Calculations on K in an interstitial position (K(i)) in Al5O12Rh3 (R3, no. 146) with r2SCAN, against HSE06's band edges yield a defect's donor level, below the conduction-band bottom of 1.08 eV, a defect's acceptor level, above the valence-band top of 2.74 eV and a defect's deepest level, from the nearer band edge of 1.08 eV.
With r2SCAN meta-GGA, we obtain for MgPdS (F-43m) a density of 5.14 g/cm³, an energy above competing phases of 457 meV/atom, a cohesive energy of 3.58 eV/atom and a states at Fermi level of 0.10 per eV per atom.
Calculations on S vacancy in PbHfS3 (Pnma) with the study of a defect in HSE06 (on r2SCAN's structures) yield a defect's donor level by HSE06, below the conduction-band bottom of 0.65 eV and a distance of the anion vacancy's deepest level from a band edge, by HSE06 of 0.73 eV.
Calculations on BeGaPSe (R3m, no. 160) with derived from HSE06, and from the study of doping limits (r2SCAN+rVV10, against HSE06's band edges) yield a span between the two doping limits of 1.85 eV.
Calculations on ScTi15O32 (I-4m2) with r2SCAN meta-GGA yield a magnetic moment of 0.00 μB/atom.
With r2SCAN+rVV10, we obtain for GeIn4Te4 (Pa-3, no. 205) a volume of 32.4 Å³/atom.
With r2SCAN+rVV10, we obtain for Bi4Ca5Pb6Te18 (C2/m, no. 12) a magnetic moment of 0.00 μB/atom.
Calculations on a (0001)-oriented Mg4N6Ti3 surface (R-3m, no. 166) with RPBE (remark: on (0001), with the saddle 0.03 eV below the gas) yield a barrier to splitting gaseous H2O in RPBE of 0.00 eV.
Calculations on CsKO6Rb2Te2 (P-3, no. 147) with r2SCAN+rVV10 yield a magnetic moment of 0.00 μB/atom.
With HSE06 hybrid DFT, we obtain for CaLa5N21OSi12 (P1, no. 1) a calculated band gap of 4.43 eV.
Calculations on ordered Na0.75Li0.25F (Pm-3m, no. 221) with r2SCAN meta-GGA yield a density of 2.79 g/cm³, an energy above competing phases of 52 meV/atom and a cohesive energy of 3.99 eV/atom.
With HSE06 hybrid DFT, we obtain for ordered ZrSe1.5S1.5 (P2_1/m, no. 11) a calculated band gap of 0.98 eV.
With HSE06 hybrid DFT, we obtain for AlAsSZn (Pmn2_1, no. 31) a calculated band gap of 2.55 eV.
With r2SCAN meta-GGA, we obtain for a (111)-oriented NSc3Zn3 surface (Fd-3m, no. 227) a surface energy of 1.52 J/m2.
With r2SCAN+rVV10, we obtain for B22LiN22 (P-1, no. 2) a formation energy of -1.34 eV/atom.
With r2SCAN meta-GGA, we obtain for SnTe17Zr9 (P3m1, no. 156) a volume of 31.6 Å³/atom.
With r2SCAN meta-GGA, we obtain for C2Ta3 (R-3c, no. 167) a formation energy of -0.64 eV/atom.
With r2SCAN meta-GGA, we obtain for a neutral Se vacancy in Yb3Cd2As2Se2 (R-3m) a change of the net moment by a vacancy of 0.00 μB.
Calculations on B2Cr2P (C2/m, no. 12) with r2SCAN meta-GGA yield a bulk modulus of 112 GPa.
With G0W0 from r2SCAN, we obtain for InGeAsO6 (P312) a calculated band gap by G0W0 of 4.57 eV.
With r2SCAN meta-GGA, we obtain for CoGa2Ni (Fm-3m, no. 225) a largest atomic moment of 1.18 μB, a magnetisation of 0.33 T, a size of the spin polarisation at Fermi level of 23 % and a lead of parallel spins over the best other order of 35 meV per magnetic atom.
Calculations on the (100) surface of YMgO (Cmce) with r2SCAN meta-GGA (remark: on the Y side of (100), nearest to Y) yield a barrier to splitting gaseous H2 in r2SCAN of 0.14 eV.
Calculations on CdAs2O6 (P321) with HISS yield a calculated band gap by HISS of 3.35 eV and a calculated excess of the least direct gap over the band gap by HISS of 0.10 eV.
Calculations on STeW (Cmc2_1, no. 36) with r2SCAN+rVV10 yield a volume of 21.8 Å³/atom.